Simulation summary

1. CsSb2Se4 [#2]: an optimally tuned hybrid (PBE-based) optimally tuned short-range exact-exchange fraction 29.3 %, quadratic spread of the Wannier function used to tune the functional 2.72 Å²
2. Mg3ZnO4 [#65]: an optimally tuned hybrid (PBE-based) optimally tuned short-range exact-exchange fraction 32.4 %, quadratic spread of the Wannier function used to tune the functional 0.89 Å²
3. NaLuTe2 [#166]: an optimally tuned hybrid (PBE-based) optimally tuned short-range exact-exchange fraction 37.4 %, quadratic spread of the Wannier function used to tune the functional 3.10 Å²
4. CuAlSnSe4 [#82]: an optimally tuned hybrid (PBE-based) optimally tuned short-range exact-exchange fraction 30.9 %, quadratic spread of the Wannier function used to tune the functional 2.39 Å²
5. K2HfO3 [#62]: an optimally tuned hybrid (PBE-based) optimally tuned short-range exact-exchange fraction 28.7 %, quadratic spread of the Wannier function used to tune the functional 1.18 Å²
6. CdP2O6 [#15]: an optimally tuned hybrid (PBE-based) optimally tuned short-range exact-exchange fraction 37.5 %, quadratic spread of the Wannier function used to tune the functional 1.02 Å²
7. SrBi2O6 [P-31m]: an optimally tuned hybrid (PBE-based) optimally tuned short-range exact-exchange fraction 20.0 %, quadratic spread of the Wannier function used to tune the functional 3.11 Å²
8. Sr3Be4N4Te [#140]: an optimally tuned hybrid (PBE-based) optimally tuned short-range exact-exchange fraction 37.6 %, quadratic spread of the Wannier function used to tune the functional 3.25 Å²
9. ThSnCl6 [P-6]: an optimally tuned hybrid (PBE-based) optimally tuned short-range exact-exchange fraction 37.5 %, quadratic spread of the Wannier function used to tune the functional 2.35 Å²
10. RbBr2F [#187]: an optimally tuned hybrid (PBE-based) optimally tuned short-range exact-exchange fraction 45.1 %, quadratic spread of the Wannier function used to tune the functional 1.59 Å²
11. ZnIr2Se4 [#227]: an optimally tuned hybrid (PBE-based) optimally tuned short-range exact-exchange fraction 13.2 %, quadratic spread of the Wannier function used to tune the functional 1.42 Å²
12. laurionite-type Ba(OH)I: an optimally tuned hybrid (PBE-based) optimally tuned short-range exact-exchange fraction 49.1 %, quadratic spread of the Wannier function used to tune the functional 2.73 Å²